First-principles data

We ran r2SCAN on tetragonal TlPbTe2Cl2 (P4mm) (wavelength: 1550, thickness: 10) and found that its difference in reflectivity between polarization directions at a wavelength of 1550 nm is 73 points.